Calculated properties

A Zn atom (bonded to 4 O; 2.58 Å from the defect) at an O vacancy with one H 5.5 Å away (charge +1; as H on metal; the missing O was bonded to 1 In and 2 Ga; the metals nearest to the vacant site are Ga at 1.8 Å, Ga at 2.1 Å, In at 2.3 Å, Ga at 2.8 Å and Ga at 3.3 Å) in a-InGaZnO (In:Ga:Zn = 2:3:1) was studied in LAK on r2SCAN geometries (remark: such values missed their lab check; a learned potential made the glass; the sign means little, as η is near 1), where its C_Q(⁶⁷Zn) equals 19.2 MHz.
Within LAK on r2SCAN geometries, a Zn atom (bonded to 4 O at 1.88 to 2.12 Å) in amorphous oxide of In and Zn in the atomic ratio 1:5 (defect-free, quenched sample 6) (remark: such values missed their lab check; a learned potential made the glass) is found to have a C_Q(⁶⁷Zn) of -27.4 MHz.
Within HSE06 on r2SCAN geometries, a Zn atom (bonded to 4 O; 3.72 Å from the defect) at an O vacancy with two H 4.3 Å away (charge 0; as two H on metals; the missing O was bonded to 4 In; the metals nearest to the vacant site are In at 2.2 Å, In at 2.7 Å, In at 2.7 Å, In at 2.9 Å and Zn at 3.0 Å) in amorphous oxide of In and Zn in the atomic ratio 1:2 (remark: such values missed their lab check; a learned potential made the glass; includes a lasting rearrangement of the glass) is found to have a C_Q(⁶⁷Zn) of 11.6 MHz.
A Zn atom (bonded to 4 O; 3.47 Å from the defect) at an O vacancy holding one H (charge -1; as H on metal; the missing O was bonded to 1 Ga and 3 Zn; nearest metals Ga at 1.6 Å, Zn at 1.8 Å, Zn at 2.1 Å, Zn at 2.7 Å and Ga at 3.2 Å) in amorphous oxide of Ga and Zn in the atomic ratio 1:5 was studied in HSE06 on r2SCAN geometries (remark: such values missed their lab check; a learned potential made the glass; metals trap two of the electrons, and in HSE06 such forms are almost never as stable as charge +1), where its C_Q(⁶⁷Zn) equals -16.4 MHz.